Calculated properties

1. trigonal La₃RhIn₃Sn₂ intermetallic [P31m, No. 157], neutral interstitial helium atom (Heᵢ), 27-site supercell, all Δμ = 0 relative to the elemental phases: DFT (PBEsol) E_form 1.4 eV
2. BaSr2CaSb2O [I4mm], (100) surface, 4.9 Å film: DFT-LDA (remark: doubtful: it includes the strain energy of another functional's geometry) surface formation energy 0.7 J/m^2
3. Ti4O5 [I4/m], Cd substituting for Ti, 25% Cd: r2SCAN+rVV10 mean density of states in a window of roughly ±0.4 eV centred on E_F 0.341 states/eV per atom
4. Ca3Cu7Ga2 [C2/m], neutral Cu-on-Ga antisite, 36-atom cell, from the pure elements: MACE-MPA-0 (machine-learned potential) E_form 0.3 eV
5. tetragonal Ag₇Cu intermetallic [I4/mmm, No. 139]: r2SCAN+rVV10 mean density of states in a window of roughly ±0.4 eV centred on E_F 0.265 states/eV per atom
6. monoclinic ZrO2 [P21/c], Ga substituting for Zr, 1 in 8: TM maximum local spin moment 0.223 Bohr magnetons
7. orthorhombic yttrium cobalt nickel arsenide Y₂CoNi₃As₄ [C222, No. 21], substitutional tin on the arsenic site (Sn_As) (site 3 of 3), 1 in every 12 substituted: PBEsol+DMFT largest screened d-shell local moment in the paramagnetic phase 0.625 Bohr magnetons, largest instantaneous d-shell moment m_inst 1.500 Bohr magnetons
8. monoclinic indium gallium aluminum antimonide InGaAl₄Sb₆ [Pm, No. 6]: evGW0@r2SCAN computed width of the largest electronic gap close to E_F 1.437 eV, computed gap between the highest occupied and lowest unoccupied levels 1.437 eV